Within ωB97M(2) with measured sublimation enthalpies, the reaction Mo(N(CH3)2)4(g) + 4 O2(g) → Mo(s) + 8 CO(g) + 12 H2(g) + 2 N2(g) (remark: the same calculation in ωB97M-V missed its lab check) is found to have a ΔH_rxn(298 K) of -9.68 eV.